Na₃YBr₆ (Fm-3m, cubic) by MACE-MPA-0 (machine-learned potential) -> formation energy -1.71 eV/atom